crystal & space group & system & functional & result & observed \\
\hline
Pt1 S6 Sn1 Zr1 & P-31c & - & GLLB-SC & calculated direct band gap 2.450 eV & - \\
Cu1 Ru1 Ti6 & I4/mmm & - & PET-MAD-S 1.6 (machine-learned potential) & G$_{VRH}$ 51.61 GPa; isotropic Young's modulus in the Voigt–Reuss–Hill (VRH) scheme 134.6 GPa; stiffness matrix element C11 169.3 GPa; stiffness matrix element C12 88.80 GPa; stiffness matrix element C13 95.34 GPa; stiffness matrix element C33 134.8 GPa & - \\
C$_4$H$_3$BrN$_2$ & P2$_1$/c & - & r2SCAN+D4 & calculated band-gap energy 3.4 eV & - \\
Ge1 Li1 Lu1 Pt1 & F-43m & - & DFT-PBEsol & ΔE$_f$ -0.8 eV atom⁻¹ & - \\
C54 TiGe$_2$ & - & +1% uniaxial strain parallel to [100] & DFT-PBEsol & calculated band-gap energy 0.0 eV & unstrained TiGe2 (Fddd): band gap = 0 eV (metallic, no gap) \\
Br2 Cl4 Hf3 & P3m1 & - & TASK & calculated band-gap energy 1.1 eV & - \\
Cu1 Mg1 Ru1 Zn1 & Pmmm & ε$_{biax}$ = +1.2% in the (001) plane & LAK & density of states N(E) averaged over approximately E$_F$ ± 0.2 eV 0.417 states/eV per atom; average electron speed at the Fermi level 4.551 10⁵ m/s & - \\
Al1 Nb1 O6 Sr2 & Fm-3m & under biaxial strain of +2.25% in the (111) plane, other dimensions fixed & DFT-PBEsol & energy relative to the unstrained structure 15.37 meV per atom; average of the two in-plane principal stresses (tension taken as positive) 8.889 GPa & - \\
C1 Ga1 Ti3 & Pm-3m & ε$_{biax}$ = -3% in the (001) plane & DFT-PBEsol & volume 13 Å^3/atom & - \\
Ge1 Mn1 Ni1 & P6$_3$/mmc & - & DFT-PBEsol & magnetic moment per atom 0.9 μB per atom & - \\
Al5 Ir1 Ni3 Ru1 & P4mm & - & MS1 & density of states N(E) averaged over approximately E$_F$ ± 0.2 eV 0.415 states/eV per atom & - \\
ε-NbN & P6$_3$/mmc & external pressure of 3 GPa & DFT-PBEsol & density of states N(E) averaged over approximately E$_F$ ± 0.2 eV 0.554 states/eV per atom & - \\